Calculated properties

## an adlayer of atomic Al on Al/Cu-terminated θ-CuAl2(101), 1.41 nm² cell
rev-vdW-DF2 results
remark: not checked against measurements
E_form per adsorbate (mean, 0.7 nm⁻², μ_Al = bulk Al): 0.02 eV
E_form per adsorbate (mean, 2.1 nm⁻², μ_Al = bulk Al): -0.08 eV
E_form per adsorbate (mean, 4.3 nm⁻², μ_Al = bulk Al): -0.11 eV
E_form per adsorbate (mean, 12.8 nm⁻², μ_Al = bulk Al): -0.08 eV
E_form per adsorbate (mean, 14.9 nm⁻², μ_Al = bulk Al): -0.04 eV

## an adlayer of iPr-amd on Al-terminated NiAl(100), 1.49 nm² cell, iPr-amd: N,N'-diisopropylacetamidinate
rev-vdW-DF2 results
remark: not checked against measurements
average formation energy per adsorbate at a coverage of 0.7 nm⁻², relative to gas-phase CH4, NH3 and H2: 3.96 eV
average formation energy per adsorbate at a coverage of 1.3 nm⁻², relative to gas-phase CH4, NH3 and H2: 3.98 eV
average formation energy per adsorbate at a coverage of 2.0 nm⁻², relative to gas-phase CH4, NH3 and H2: 4.31 eV

## atomic C adlayer on Ir(100), A = 1.19 nm²
RPBE//rev-vdW-DF2 results
remark: the surface itself rearranges; a forced packing, past saturation
mean reaction energy per adsorbate for forming the adlayer from CH4(g) and H2(g), at 15.9 nm⁻²: 2.39 eV

## adsorbed layer of CH on Al-terminated Ni2Al3(10-11), A = 1.21 nm²
optB88-vdW//rev-vdW-DF2 results
remark: not checked against measurements; the surface itself rearranges
mean reaction energy per adsorbate for forming the adlayer from CH4(g) and H2(g), at 9.9 nm⁻²: 1.14 eV
mean reaction energy per adsorbate for forming the adlayer from CH4(g) and H2(g), at 10.8 nm⁻²: 1.29 eV

## N(CH3)2 adlayer on Al-terminated D0₂₃ ZrAl3(110), A = 1.47 nm²
rev-vdW-DF2 results
remark: not checked against measurements
average formation energy per adsorbate at a coverage of 4.8 nm⁻², relative to gas-phase CH4, NH3 and H2: 0.92 eV
average formation energy per adsorbate at a coverage of 5.4 nm⁻², relative to gas-phase CH4, NH3 and H2: 1.11 eV
average formation energy per adsorbate at a coverage of 6.1 nm⁻², relative to gas-phase CH4, NH3 and H2: 1.40 eV

## an adlayer of iPr-amd on Al/Cu-terminated η2-CuAl(001) (axes b < c < a), 1.48 nm² cell, iPr-amd: N,N'-diisopropylacetamidinate
r²SCAN+rVV10//rev-vdW-DF2 results
remark: not checked against measurements; at best metastable in rev-vdW-DF2; may be far too high, as forms that rebuild the surface were set aside
average formation energy per adsorbate at a coverage of 2.7 nm⁻², relative to gas-phase CH4, NH3 and H2: 7.31 eV